Calculated properties

Crystal; System; Functional; Remark; Result
Si dangling bond backed by two C and one N near the nitrided SiO₂/4H-SiC(11-20) interface; 0.6 Å into the 4H-SiC from interface 2, total charge 0, reaction: Si• + NH3 → Si-NH2 + H; HISS; "one path at one site in one model; the bonds that change differ from those named; an end point may not be fully relaxed; not checked against measurements"; "energy change from the isolated neutral dangling bond and gaseous NH₃ to the initial state -0.42 eV; transition-state energy relative to the isolated neutral dangling bond and gas-phase NH₃ 1.39 eV; energy change from the isolated neutral dangling bond and gaseous NH₃ to the final state 0.64 eV"
SiO₂ on (110) silicon; Si dangling bond (backed by three Si, a centre of the Pb family) near the interface, 0.9 Å into the Si from interface 1, total charge 0, reaction: Si• + NH3 → Si-NH2 + H; DFT (r2SCAN); "one path at one site in one model; the released atom ends up bonded, not free; an end point may not be fully relaxed; the path dips below its start; not checked against measurements"; energy change from the isolated neutral dangling bond and gaseous NH₃ to the initial state 0.17 eV